SrSe2 in C2/c | r2SCAN+rVV10 | energy above hull: 33 meV/atom | cohesive energy: 4.01 eV/atom | density: 4.72 g/cm³